BeTe (beryllium telluride) (F-43m) by DSH -> calculated band gap E_g 2.94 eV; vs measured: band gap 2.8 eV (indirect)